[Boltzmann equation in PET-MAD, on a structure that the potential relaxed and DFT didn't] InZn2Ge2N5 in C222_1, temperature: 300, grain: 20: MLIP-BTE ⟨κ_lat⟩ at 300 K = 39.52 W/m·K, MLIP-BTE lattice thermal conductivity κL in the best-conducting direction at 300 K = 42.60 W/m·K, smallest eigenvalue of κ_lat (ML potential, phonon BTE, T = 300 K) = 34.83 W/m·K, max-to-min anisotropy ratio of the phonon thermal conductivity at 300 K from BTE calculations with a machine-learned force field = 1.22, directionally averaged lattice thermal conductivity κL of the isotopically pure crystal at 300 K from the phonon BTE with an ML potential = 41.86 W/m·K, mean frequency-normalised phonon linewidth at 300 K from MLIP-based Boltzmann transport = 0.65 %
[Boltzmann equation in PET-MAD, on a structure that the potential relaxed and DFT didn't] Y3Sb5O12 in I-43m, temperature: 300: MLIP-BTE ⟨κ_lat⟩ at 300 K = 1.98 W/m·K, MLIP-BTE lattice thermal conductivity κL in the best-conducting direction at 300 K = 1.98 W/m·K, smallest eigenvalue of κ_lat (ML potential, phonon BTE, T = 300 K) = 1.98 W/m·K, max-to-min anisotropy ratio of the phonon thermal conductivity at 300 K from BTE calculations with a machine-learned force field = 1.00, directionally averaged lattice thermal conductivity κL of the isotopically pure crystal at 300 K from the phonon BTE with an ML potential = 1.98 W/m·K, mean frequency-normalised phonon linewidth at 300 K from MLIP-based Boltzmann transport = 4.35 %